* AlCuTi [P3m1, no. 156], in the NiCuAl lattice: PBEsol density of states within about 0.2 eV of the Fermi level 0.521 states/eV per atom, mean Fermi velocity 2.461 10⁵ m/s